{"formula": "breaking of the Si-O bond in a cluster model of SiO2, SiF3-OSi(OH)2F, on reaction with H3PO4 in the aqueous phase", "case": "microsolvated by 3 extra waters, 1 mol/L etchant, associative route, not the most favorable path found", "xc": "LC-ωPBE-D3(BJ)/SMD//B3LYP-D4", "remark": "this method missed its lab check", "maximum Gibbs energy rise from the reactants or any minimum to a later transition state at 25 °C [kJ mol⁻¹]": 53.1}
{"formula": "OH⁻-mediated Si–N bond breaking in the Si(NHSiH3)(NH2)2-NH2 cluster model of silicon nitride in water", "case": "3 extra explicit H2O, [etchant] = 1 M, associative pathway", "xc": "ωB97M-V/SMD//B3LYP-D4", "remark": "this method missed its lab check; ωB97M-V's Si-N barriers are far below those from measured etch rates", "maximum Gibbs energy rise from the reactants or any minimum to a later transition state at 25 °C [kJ mol⁻¹]": 61.1, "log10 of the per-bond transition state theory rate in s⁻¹ at 25 °C in 1 M etchant": 2.1, "Eyring log(k2/M⁻¹ s⁻¹) per bond at 25 °C and infinite dilution": 2.1}
{"formula": "the aqueous cleavage of the Ga-O bond of Ga(OH)2(H2O)-OGa(OH)2(H2O) (a cluster model of Ga2O3) by NH2OH (by its O)", "case": "3 further explicit waters, etchant at 1 mol/L, an alternative to the lowest path found, a path on which the metal first binds the new group", "xc": "LC-ωPBE-D3(BJ)/SMD//B3LYP-D4", "remark": "this method missed its lab check; the metal has fewer neighbors than in many solids, so may react far more easily than its film; the metal may hold too few waters; ωB97M-V's barriers on metals are below measured ones; forms with a further bridge, which can be much lower, were left out", "maximum Gibbs energy rise from the reactants or any minimum to a later transition state at 25 °C [kJ mol⁻¹]": 43.9}
{"formula": "HF2⁻-induced Ge–Ge cleavage of GeH2F-GeH3 in water (cluster model for Ge)", "case": "with 3 extra explicit water molecules and 1 M etchant, via a direct route with no adduct, other than the lowest route identified", "xc": "ωB97M-V/SMD//B3LYP-D4", "remark": "this method missed its lab check; ωB97M-V's barriers for Ge and SiGe are far above those from measured etch rates", "maximum Gibbs energy rise from the reactants or any minimum to a later transition state at 25 °C [kJ mol⁻¹]": 133.5}